1. Ge2Si3 in C2/m, (100) surface, 17.1 Å film, hydrogen-capped: HSE06@PBE theoretical direct gap Eg,dir 1.478 eV